Calculated properties

InAl2As2Sb (space group Pm), Ga at the In position (next to 3 As and 1 Sb), 1 in 4 / r²SCAN / calculated largest eigenvalue gap in the neighborhood of the Fermi level: 0.617 eV / calculated HOMO-LUMO energy gap ΔE_HL: 0.617 eV
VPt2S4Te2 (space group C2/m), sheet, 2 layers / MS0 / DOS within ~0.2 eV of E_F: 0.126 states/eV per atom / max. atomic spin moment m_s: 1.445 Bohr magnetons
L21 TiPd2Al / HSE / DOS within ~0.2 eV of E_F: 0.640 states/eV per atom / Fermi velocity averaged over the Fermi surface: 4.305 10⁵ m/s
Ga4GeSb2Te(1 0 0) slab (space group I-42m), 9.0 Å film / LDA (remark: doubtful: it includes the strain energy of another functional's geometry) / surface formation energy: 0.90 J m⁻²
CsTiTe2 (space group C2/c) / HSE / shortest interatomic distance: 2.666 Å
intermetallic Pu2Pd2In(1 0 0) slab (space group P4/mbm), 7.4 Å film / PBEsol+SOC (remark: not the ground state) / DOS within ~0.2 eV of E_F: 3.051 states/eV per atom / max. atomic spin moment m_s: 5.060 Bohr magnetons / maximum magnitude of the site-projected orbital moment: 2.726 Bohr magnetons
Sn6Se4S (space group C2) / PET-OMAD-S (machine-learned potential) / ΔE_f: -0.33 eV atom⁻¹
In3Cu2Co2Sb3 (space group P3m1), (11-20) surface, 8.3 Å film / HSE / DOS within ~0.2 eV of E_F: 0.366 states/eV per atom
Mn3Si (manganese silicide) (space group Fm-3m), Rh at the Si position, 25% Rh / LDA (VWN) (remark: doubtful: the result may owe much to the strain of another method's geometry) / DOS within ~0.4 eV of E_F: 1.282 states/eV per atom / spin polarization near the Fermi level: 43.36 % / total magnetization of the cell: 2.209 Bohr magnetons / max. atomic spin moment m_s: 2.566 Bohr magnetons
L12 Ag3In, Ru at the Ag position, 1 in 24 / r2SCAN+D3(BJ) (remark: doubtful) / ΔE_sub: 1.01 eV
intermetallic Ir3Ni(1 0 0) slab (space group I4/mmm), 3.7 Å film / GGA-PBEsol / surface formation energy: 3.09 J m⁻²
FeW3 (space group Fm-3m) / GGA-PBEsol / calculated VBM–CBM gap: 0.00 eV